Simulation summary

When ScIn2Sn (P4/mmm, No. 123) is calculated with DFT (r2SCAN), the G is 18.8 GPa, the tensile modulus is 51.5 GPa, the Poisson's ratio σ is 0.37, the crystal density is 7.02 g/cm³, the incompressibility K is 65.0 GPa and the universal anisotropy index A^U is 0.02.

We ran r2SCAN+rVV10 on Tl3InSe2 (C2/m, No. 12) and found that its n(Tl 6s) per atom summed over filled states is 1.7, its occupied Tl 6s band center relative to the Fermi level is -5.73 eV, its n(Tl 6p) per atom summed over filled states is 1.2, its n(In 5s) per atom summed over filled states is 1.5, its occupied In 5s band center relative to the Fermi level is -4.35 eV and its n(In 5p) per atom summed over filled states is 1.4.

We ran DFT (r2SCAN) on MnPtZn2 (Pmmn) and found that its Mn 3d partial density of states at the Fermi level per eV per Mn atom is 0.31, its Pt 5d partial density of states at the Fermi level per eV per Pt atom is 0.17 and its Zn 3d partial density of states at the Fermi level per eV per Zn atom is 0.007.

When Tl3Re2OCl10 (I4/mmm, No. 139) is calculated with r2SCAN+rVV10, the electric field gradient Vzz at Re is 25.4 ×10²¹ V/m², the (Vxx − Vyy)/Vzz at the Re site is 0.30, the magnitude of e²qQ/h at the Re site is 1189 MHz, the Re NQR frequency ν_NQR (highest line) is 351 MHz, the electric field gradient Vzz at O is -3.69 ×10²¹ V/m² and the (Vxx − Vyy)/Vzz at the O site is 0.17.

We ran DFT (r2SCAN) on BaSr(CO3)2 (C2/c) and found that its electron DOS effective mass is 1.7 m0, its effective density of states at the conduction band edge at 300 K is 5.4e+19 cm^-3, its CB1–CB2 separation is 0.29 eV, its hole effective mass is 3.2 m0, its effective hole mass for density of states calculations is 4.1 m0 and its Nv at 300 K is 2e+20 cm^-3.

We ran r2SCAN+rVV10 on Y6WBi2 (P-62m, No. 189) and found that its Y 4d partial density of states at the Fermi level per eV per Y atom is 0.55, its W 5d partial density of states at the Fermi level per eV per W atom is 0.23, its Bi 6s partial density of states at the Fermi level per eV per Bi atom is 0.009 and its Bi 6p partial density of states at the Fermi level per eV per Bi atom is 0.083.

When Cu3(TeO3)2F2 (C2/m, No. 12) is calculated with r2SCAN+rVV10 shifted to the HSE06 gap, the 589 nm refractive index for polarization 45° off the c-axis is 1.94, the refractive index along the b axis at 589 nm is 2.18 and the n(589 nm) at 30° from the a axis is 2.19.

When C24H18N6O2 (P-1, No. 2) is calculated with r2SCAN+rVV10 shifted to the HSE06 gap, the calculated absorption threshold measured from the band-gap energy is 0.17 eV, the energy at which direct absorption first reaches 10 per micrometre is 2.78 eV, the direct contribution to the absorption coefficient at 589 nm is 0.00 per μm and the photovoltaic efficiency limit of a 0.5 μm film from direct optical transitions is 9.3 %.

We ran DFT (r2SCAN) on ordered Ba0.5Sr0.5AlGe (P-3m1, No. 164) and found that its σ_abs/V for a small spherical nanoparticle in water at λ = 400–700 nm is 11 μm²/μm³ and its σ_abs/V for a small spherical nanoparticle in water at λ = 700–1350 nm is 9.7 μm²/μm³.

When KEuCr2O8 (C2/m) is calculated with DFT (r2SCAN), the calculated Eg is 0.68 eV.

When L12 YPd3 (Pm-3m) is calculated with DFT (r2SCAN), the Drude plasma frequency is 4.70 eV, the Fermi-surface rms average of vF is 7.14 ×10⁵ m/s and the ρ0 × λ is 16.6 ×10⁻¹⁶ Ω m².

We ran r2SCAN+U shifted to the HSE06 gap on ordered Rb0.5K1.5MnF6 (P-4m2, No. 115) and found that its n∞ is 1.52, its electronic dielectric constant is 2.31, its 589 nm refractive index is 1.54, its static electronic birefringence is 0.000, its birefringence at 589 nm is 0.000 and its V-number is 45.